DFT results

| crystal | space group | case | theory | density of states within about 0.4 eV of the Fermi energy [states/eV per atom] |
|---|---|---|---|---|
| CsCl-type CuPd | - | - | r2SCAN meta-GGA | 0.585 |
| NW | #156 | V_N×, 36-atom supercell | DFT (PBEsol) | 0.647 |